DFT results

crystal, space group, case, functional, result
In2AlAs3, Cc, +1% biaxial strain in the (010) plane, PET-OMAD-S (machine-learned potential), ΔE vs. the undeformed cell 1.822 meV per atom; ⟨σ∥⟩ (tension positive) 1.088 GPa
α-Ti, P63/mmc, +0.5% biaxial strain in the (0001) plane, GFN1-xTB (tight binding), ΔE vs. the undeformed cell 0.835 meV per atom; ⟨σ∥⟩ (tension positive) 1.315 GPa
TiSe (titanium(II) selenide), "P63/mmc, #194", "under biaxial strain of +2.4% in the (0001) plane, other dimensions fixed", SevenNet-l3i5 (machine-learned potential), ΔE vs. the undeformed cell 12.97 meV per atom; ⟨σ∥⟩ (tension positive) 4.612 GPa
Si7C, "Amm2, #38", "biaxial ε∥ = -1.2%, (001) plane", PET-OMat-S (machine-learned potential), ΔE vs. the undeformed cell 2.735 meV per atom; ⟨σ∥⟩ (tension positive) -1.995 GPa
GeSi2O6, C222, +3% biaxial strain in the (010) plane, SevenNet-l3i5 (machine-learned potential), ΔE vs. the undeformed cell 14.65 meV per atom; ⟨σ∥⟩ (tension positive) 5.295 GPa
TaNbCN, "P-6, #174", "biaxial ε∥ = +1.5%, (11-20) plane", MACE-MPA-0 (machine-learned potential), ΔE vs. the undeformed cell 5.861 meV per atom; ⟨σ∥⟩ (tension positive) 5.219 GPa
Al3PAs2, "I-4m2, #119", uniaxial strain ε = -2.25% along [100], DFT (PBE), ΔE vs. the undeformed cell 4.129 meV per atom; uniaxial stress (tension positive) -2.627 GPa
AlNbO4 (aluminum orthoniobate), "Cmmm, #65", uniaxial strain ε = +3% along [001], DFT (PBE), ΔE vs. the undeformed cell 10.71 meV per atom; uniaxial stress (tension positive) 10.72 GPa